Calculated properties

We ran MACE-MPA-0 (machine-learned potential) on MgCd [R$\bar{3}$m] and found that its bulk modulus is 35 GPa.
When K$_{2}$SrNb$_{2}$O$_{7}$ [I4/mmm] is calculated with MS2 (remark: doubtful: the pseudopotential, basis or grid may have caused an error), the volume is 15 Å³ per atom.
When Ti$_{3}$Se$_{4}$Te$_{2}$ [P$\bar{6}$m2] is calculated with r²SCAN+D3(BJ), the calculated band gap is 0.0 eV.
We ran SevenNet-0 (machine-learned potential) on MgHgTe$_{2}$ [Aem2] and found that its volume is 36 Å³ per atom.
When SrNbSb$_{2}$ [R$\bar{3}$m] is calculated with PBEsol, the formation energy is -0.4 eV per atom.
We ran BEEF-vdW on Sc$_{3}$Cu$_{2}$Hg [P4/mmm] and found that its formation energy is -0.3 eV per atom.
We ran PBEsol on LaFeSi$_{3}$ [I4mm] (-1.5% axial strain in the [110] direction) and found that its density of states within about 0.2 eV of the Fermi level is 0.446 states/eV per atom, its energy relative to the unstrained cell is 2.223 meV/atom and its uniaxial stress, positive in tension is -2.909 GPa.
We ran PET-MAD-S 1.6 (machine-learned potential) on Mg3S4SeSr3Te [C2] and found that its volume is 24 Å³ per atom.
When Ti$_{3}$SbO$_{2}$ [P$\bar{3}$m1] (at 9 GPa) is calculated with HISS, the volume is 12 Å³ per atom.
When BaRu$_{2}$GeP [I4mm] is calculated with r2SCAN, the bulk modulus is 78 GPa.
We ran r²SCAN0 on SnGeS$_{4}$ [P$\bar{4}$2c] and found that its calculated smallest direct gap is 3.227 eV.
We ran PET-OMAD-S (machine-learned potential) on Zr$_{2}$MoC$_{2}$ [P4/mbm] and found that its elastic constant C44 is 128.9 GPa, its Poisson's ratio (Hill average) is 0.244, its longitudinal speed of sound in a polycrystal is 7.162 km/s, its transverse speed of sound in a polycrystal is 4.168 km/s and its elastic Debye temperature is 591.7 K.